Simulation summary

Calculations on a (100) superlattice of anatase TiO2 and ZrO2 (3 and 1 cation planes in turn, stress-free, space group P21/m, the ideal anatase cell's axes) with DFT (LDA) (remark: the same calculation in PBEsol on the r2SCAN+rVV10 structure missed its lab check) yield an ion-clamped dielectric constant in the a direction of 6.29, a relative permittivity at optical frequencies for E ∥ b of 6.17 and an ε∞ (E ∥ c) of 5.72.
Calculations on a shorted capacitor of wurtzite Al0.86Sc0.14N (0001) between N-ended NbN(111) electrodes (8 cation planes thick, ordered alloy with zigzag chains of the rarer cation, rock-salt NbN strained to fit the film, single domain) with TASK on r2SCAN+rVV10 geometries (remark: the same calculation in HSE06 missed its lab check; an electrode reconstructed; an interface reacted) yield a φBn at the interface where P points from the electrode into the film of 3.58 eV, an n-type Schottky barrier with polarisation pointing towards the interface of 3.00 eV, a hole barrier height for polarization directed away from the interface of 0.70 eV and a hole Schottky barrier height with polarization pointing toward the interface of 1.28 eV.
Calculations on the reaction O-Sb(OEt)2* + Te(SiMe3)2 → O-Sb(OEt)(Te(SiMe3))* + SiMe3(OEt) (ligand swap with a co-reactant; following O-H* + Sb(OEt)3 → O-Sb(OEt)2* + EtOH; the grafted Sb is bonded to one O of the surface) on hydroxylated (101) surface of α-cristobalite SiO2, 4.9 OH nm⁻², all single silanols (periodic surface cell, 1.63 nm²) with rev-vdW-DF2//r2SCAN+rVV10 (remark: not checked against measurements; includes a rearrangement after desorption) yield a ΔE_des of the gaseous product of -0.18 eV.
With ωB97X-D3(BJ), we obtain for the gas-phase silylation RhCl3 + SiHCl3 → Rh(SiCl3)Cl2 + HCl a length of the reacting H–Si bond in the second reactant of 1.47 angstrom and a Mayer bond order (MBO) of the reactive H–Si bond in the second reactant of 0.94.
Calculations on the yttrium-zirconium pair (Y_Hf–Zr_Hf) in o-hafnium dioxide (#29) (charge +1, spin 1, about C1 symmetry, nucleus: O with 2 Hf at 2.02 to 2.12 Å and 1 Y at 2.42 Å, 2.34 Å from the atom with the most spin) with r2SCAN on HSE06 geometries (remark: the electron may be partly the host's own) yield a ¹⁷O quadrupole coupling constant of -5.72 MHz and a spin density integrated over the atom's Voronoi cell of 0.366 electrons.
Calculations on an interstitial cobalt atom in sapphire (aluminium oxide) (charge +2, spin 3/2, about Ci symmetry, nucleus: Al with 6 O at 1.81 to 2.08 Å, 2.84 Å from the atom with the most spin, mean of 2 alike) with DFT-HSE06 (remark: the isotropic part lacks core polarization) yield an a_iso(²⁷Al) of 0.74 MHz and a ²⁷Al anisotropic hyperfine constant b (A∥ = a + 2b) of 0.83 MHz.
With r2SCAN on r2SCAN+rVV10 geometries, we obtain for the reaction Hf-O + NH3 → Hf-NH2 + H-O of one molecule with one Hf-O bond in amorphous Hf2Si2O5N2 (at one 1.89 Å bond picked as typical, with the attacked Hf bonded to 3 O and 2 N, and the leaving O to 1 Si and 1 Hf at an angle of 157° to the bond) (remark: not checked against measurements; a learned potential made the glass; the search is unsure in glasses with a metal) a reactant complex energy with respect to the isolated molecule and the empty glass of -0.35 eV.
With rev-vdW-DF2, we obtain for a bilayer of BiTeI (Te-Bi-I from the bottom) sliding from AbC AbC to AbC BcA stacking (stacking listed bottom to top, anions in uppercase) (remark: not checked against measurements; sensitive to the choice of valence shells) an interlayer binding energy for AbC AbC stacking of 15.37 meV/Å^2, a barrier for layer sliding away from the AbC AbC registry of 27.09 meV per unit cell, an area-normalized sliding barrier from AbC AbC stacking of 1.650 meV/Å^2, a sliding barrier relative to AbC BcA stacking of 15.97 meV per unit cell and a theoretical interlayer shear strength, sliding out of AbC AbC stacking of 320 MPa.
With r2SCAN+rVV10, we obtain for a substrate-free Hf0.5Zr0.5O2 film with a thickness of 6 cation layers, cut parallel to the (010) plane of the polar Pca21 crystal (pristine surfaces, applied biaxial strain -1.5%, c-axis polarization, Hf and Zr occupying alternate cation planes) (remark: not checked against measurements; it may have no barrier to the lower form; only metastable) an in-plane surface stress τ in the direction of the 4.99 Å cell vector (positive in tension) of -1.44 N/m, a tension-positive surface stress at right angles to the cell's 4.99 Å side of 1.72 N/m and a shear surface stress abs(f12) (axis 1 along the 4.99 Å lattice vector) of 0.10 N/m.
Calculations on ZrO2, tetragonal, S.G. P42/nmc, cation sites 6.25% Ca and 6.25% Mo (fully relaxed Zr28Ca2Mo2O64 supercell, one special quasi-random structure) with r2SCAN+rVV10 (remark: not checked against measurements) yield a smallest of the three pseudocubic lattice parameters of 5.095 angstrom, an intermediate pseudocubic lattice constant of 5.126 angstrom and a longest pseudocubic lattice constant of 5.199 angstrom.
With r2SCAN ΔSCF on r2SCAN+rVV10 geometries, we obtain for a surface Mo atom (bonded to 10 Mo, and to 3 C and Co of the adsorbate; 0.5 Å above the adsorbate-free surface's top heavy atom) beside intact adsorbed dicobalt hexacarbonyl tert-butylacetylene on clean Mo(110) surface (θ = 0.65 nm⁻²) (remark: its lab check passed, but had no case like this; partly dissociated, with a bond stretched by over 18%) a Mo 3d5/2 core-level binding energy relative to EF (calibrated against one experimental peak) of 227.95 eV, a ΔEB(Mo 3d5/2) relative to the substrate line of 0.06 eV, an initial-state component of the Mo 3d5/2 binding energy shift with respect to the substrate line of 0.11 eV and a final-state (screening) contribution to the Mo 3d5/2 binding energy shift from the substrate line of -0.05 eV.
Calculations on the gas-phase ligand exchange PtH2(CH3)Cp + BH3 → PtH3Cp + BH2CH3 with ωB97M-V//ωB97X-D3(BJ) (remark: not checked against measurements) yield a ΔH of reaction at 298 K of -85.2 kJ/mol, a ΔG_rxn (100 °C, 1 bar) of -99.3 kJ/mol, a ΔG_rxn (200 °C, 1 bar) of -103.1 kJ/mol, a ΔG_rxn (300 °C, 1 bar) of -106.9 kJ/mol and a ΔG_rxn (400 °C, 1 bar) of -110.7 kJ/mol.